First-principles data

PuScSrO6 [P-31c]; r2SCAN; modulus of elasticity in shear 37.7 GPa; E-modulus 98.8 GPa; Poisson's ratio 0.31; ρ 5.73 g/cm3; incompressibility K 76.1 GPa; universal anisotropy factor AU 1.1